DFT results

- Cu₂AgAl (Fm3̄m), at the lattice parameters of Cu₂NiAl: r2SCAN electronic density of states near the Fermi level (within about 0.2 eV) 0.227 states/eV per atom, average band velocity magnitude at EF 13.61 10⁵ m/s